Calculated properties

WTiS3Te in P3m1, trigonal by MS2 (remark: doubtful: it includes the strain energy of another functional's geometry) => E_form -0.7 eV atom⁻¹
TaSi4CGe4 in R3m by PET-MAD-S 1.6 (machine-learned potential) => E_form 0.3 eV atom⁻¹
TaRuRhAl in P4mm, tetragonal by DFT (PBEsol) => E_form -0.7 eV atom⁻¹
HfTiNb2N4 in Pmm2, orthorhombic by DFT (PBEsol) => E_form -1.6 eV atom⁻¹
InAlSb2 in Pmm2, orthorhombic by revTPSS (remark: doubtful: it includes the strain energy of another functional's geometry) => E_form 0.1 eV atom⁻¹
WNb2SnS8 in C2/m, monoclinic by DFT (PBE) => E_form -0.7 eV atom⁻¹
InGa3AlAs5 in C2, C2 order with 40% unlike pairs by MACE-MPA-0 (machine-learned potential) => E_form -0.3 eV atom⁻¹
TiSSe, freestanding sheet by DFT (PBE) => E_form -1.2 eV atom⁻¹
La2TiAlS6 in P4/mmm, tetragonal by DFT (PBEsol) => E_form -1.6 eV atom⁻¹
InPd6Au in P4/mmm, tetragonal by SevenNet-0 (machine-learned potential) => E_form -0.2 eV atom⁻¹
PbCdSe2 in P4/mmm, tetragonal by LAK => E_form -0.6 eV atom⁻¹
Ni3Ag in Fm-3m, cubic by LAK (remark: doubtful: it includes the strain energy of another functional's geometry) => E_form 0.4 eV atom⁻¹
YCuCr3O8 in P3m1, trigonal by PBE+U => E_form -2.2 eV atom⁻¹
InGaTe2 in C2/m by DFT (PBE) (remark: doubtful: it relaxed to a cell whose proportions differ from the given one's by over 8%) => E_form -0.3 eV atom⁻¹
Ni2Cu13Sb12 in C2, monoclinic by DFT (PBE) => E_form 0.0 eV atom⁻¹
Fe2Co3Ni3 in P-4m2, tetragonal by SevenNet-l3i5 (machine-learned potential) => E_form -0.1 eV atom⁻¹
Li3Zn2Bi2 in C2/m, monoclinic by PET-MAD-S 1.6 (machine-learned potential) => E_form -0.3 eV atom⁻¹
Si3Sb4 in P63/m by PET-OMat-S (machine-learned potential) => E_form 0.4 eV atom⁻¹
HgMgSe2 in P3m1, trigonal, P3m1 ordering, 38% unlike pairs by MS2 (remark: doubtful: it includes the strain energy of another functional's geometry) => E_form -0.8 eV atom⁻¹
CdZrH6 in R-3m by DFT (PBEsol) => E_form 0.0 eV atom⁻¹
RuFe3Si4 in R3 by DFT (PBEsol) => E_form -0.6 eV atom⁻¹
ZnSiN2 in P-6m2, hexagonal by DFT-LDA (remark: doubtful: it includes the strain energy of another functional's geometry) => E_form 0.2 eV atom⁻¹
PdPtSbAs in P3m1, trigonal by PET-MAD-S 1.6 (machine-learned potential) => E_form -0.4 eV atom⁻¹
TiCo2Al2 in I4/mmm, tetragonal by LAK (remark: doubtful: it includes the strain energy of another functional's geometry) => E_form -0.3 eV atom⁻¹
KNa2SbI6 in P4/m, tetragonal by r2SCAN+rVV10 (remark: doubtful: it includes the strain energy of another functional's geometry) => E_form -1.1 eV atom⁻¹
cubic perovskite BaRuO3 in Pm-3m by DFT (PBEsol) => E_form -1.9 eV atom⁻¹
KInHf2Se6 in Amm2, orthorhombic by PET-OMat-S (machine-learned potential) => E_form -0.9 eV atom⁻¹
LiCaAgAl in F-43m, cubic by r2SCAN meta-GGA (remark: doubtful: it includes the strain energy of another functional's geometry) => E_form -0.1 eV atom⁻¹
YNbB4 in Pmmm, orthorhombic by DFT (PBE) (remark: doubtful: it includes the strain energy of another functional's geometry) => E_form -0.7 eV atom⁻¹
BiSe2 in Pa-3, cubic by SCAN (remark: doubtful: it includes the strain energy of another functional's geometry) => E_form 0.0 eV atom⁻¹
ZrSn2S3Se3 in P3m1, trigonal by PET-OMAD-S (machine-learned potential) (remark: doubtful: it includes the strain energy of another functional's geometry) => E_form -0.7 eV atom⁻¹
NbWCrN3 in P3m1 by DFT-LDA (remark: not the ground state; doubtful: it includes the strain energy of another functional's geometry) => E_form -0.9 eV atom⁻¹